Simulation summary

SrPbMo$_2$O$_8$ (I$\bar{4}$, No. 82) by r²SCAN => calculated electronic band gap 3.32 eV